Task: estimate the r²SCAN result for a Ga atom (bonded to 4 O; 3.28 Å from the defect) at interstitial H (charge -1; as H on metal; nearest metals Ga at 1.6 Å, Zn at 2.0 Å, Zn at 2.4 Å, Ga at 3.1 Å and Zn at 3.1 Å) in amorphous InGaZnO4 generated with a cooling rate of 3 K/ps (remark: not checked against measurements; a learned potential made the glass; usually not the lowest form at this charge; without the cell's charged background, about 0.2 eV higher per unit of positive charge; with the core hole its sign may differ).
Answer: Ga 1s BE shift (initial state only) vs. mean Ga BE of the defect-free film -0.22 eV and initial-state Ga 1s core-level binding energy shift relative to the same atom in the defect-free structure -0.19 eV

Q: What does r²SCAN give for a Ga atom (bonded to 5 O; 3.86 Å from the defect) at interstitial H (charge -1; as H on metal; nearest metals Ga at 1.5 Å, Ga at 3.0 Å, Ga at 3.1 Å, Ga at 3.1 Å and Ga at 3.2 Å) in Ga2O3 (amorphous) (remark: not checked against measurements; a learned potential made the glass; usually not the lowest form at this charge; without the cell's charged background, about 0.2 eV higher per unit of positive charge; with the core hole its sign may differ)?
A: The Ga 1s BE shift (initial state only) vs. mean Ga BE of the defect-free film is -0.41 eV and the initial-state Ga 1s core-level binding energy shift relative to the same atom in the defect-free structure is -0.19 eV.

Task: estimate the r²SCAN result for a Ga atom (bonded to 4 O; 2.42 Å from the defect) at interstitial H (charge +1; as a hydroxyl; nearest metals Ga at 2.4 Å, Ga at 2.4 Å, In at 2.9 Å, In at 3.1 Å and Ga at 3.1 Å) in amorphous mixed oxide of indium, gallium and zinc in the atomic proportions 2:2:1 (remark: not checked against measurements; a learned potential made the glass; without the cell's charged background, about 0.2 eV higher per unit of positive charge; with the core hole its sign may differ).
Answer: Ga 1s BE shift (initial state only) vs. mean Ga BE of the defect-free film 0.42 eV and initial-state Ga 1s core-level binding energy shift relative to the same atom in the defect-free structure 0.38 eV